Crystal, Symmetry, Method, V/N [Å^3/atom]
orthorhombic SrHN, "Pnma, orthorhombic", vdW-DF-cx, 13.6